{"formula": "CuTi", "sg": "R3̄m, #166", "xc": "r²SCAN", "DOS within ~0.2 eV of EF [states/eV per atom]": 1.186}
{"formula": "Ge₂HfSiN₄O₂", "sg": "P1, #1", "case": "+2% strain along the [010] axis, no transverse cell relaxation", "xc": "HSE06@PBE", "theoretical min. direct gap [eV]": 3.997}